Simulation summary

* Ti2Bi (I4/mmm): HISS mean atomic volume 19.6 A^3/atom
* Ti3TaNb2W3Al3 (Imm2): PBEsol (remark: doubtful: differences from other cells or methods may come from unequal k-meshes, smearings or other settings) largest normal-mode wavenumber at the simulation cell's Brillouin-zone center 341.6 cm^-1
* Mg2Sn4S5Se (Pmm2): vdW-DF harmonic average of the effective mass of holes over crystal directions 0.259 m_e
* Ca4AsSbO (I4mm), +1.6% biaxial strain in the (100) plane: PBEsol mean atomic volume 24.3 A^3/atom
* MgZr3C (Pm-3m): HSE06 mean density of states in a window of roughly ±0.2 eV centred on E_F 0.385 states/eV per atom, polycrystalline shear modulus in the Voigt-Reuss-Hill approximation 96.62 GPa, E_Hill 232.2 GPa, elastic stiffness c11 279.9 GPa, elastic stiffness c12 54.76 GPa, elastic stiffness c44 87.25 GPa
* TiPt2S2Se4 (P3m1), at 4 GPa: GFN1-xTB (tight binding) calculated VBM–CBM gap 0.00 eV
* Pt7Ni2 (P-31m): PET-OMat-S (machine-learned potential) (remark: without LO-TO splitting) highest optical phonon frequency at Γ 202 cm^-1
* CaLaPdZn (F-43m), on the lattice of CaLaPdAu: HSE06 calculated VBM–CBM gap 0.00 eV
* LaRuC2 (Cmcm): PET-OMat-S (machine-learned potential) mean atomic volume 14.5 A^3/atom
* Na2Ga2OSe3 (C2), +0.5% uniaxial strain along [010]: PET-OMat-S (machine-learned potential) strain energy 0.066 meV/atom, uniaxial stress σ (positive in tension) 0.184 GPa
* PtNiAl2 (Fm-3m): RPA@r²SCAN heat of formation -0.81 eV/atom
* MgSc2HfO6 (R3): G0W0+BSE binding energy E_bind of the lowest momentum-direct exciton 0.994 eV, E_opt (first bright exciton) 6.506 eV, refractive index at 589 nm including excitonic effects 2.006
* ScBi5Ga2O2 (I4/mmm): MACE-MPA-0 (machine-learned potential) heat of formation -0.43 eV/atom
* K2GaCoO4 (Pm): LC-ωPBE magnetization M 0.00 μB per atom
* In3Au6BiSb2 (P1): HISS+SOC calculated VBM–CBM gap 0.00 eV
* Cu3ScAl2O6 (C2/m): HSEsol (remark: doubtful: it includes the strain energy of another functional's geometry) formation energy referenced to the R-3m phases of CuAlO2 and CuScO2 35.01 meV/atom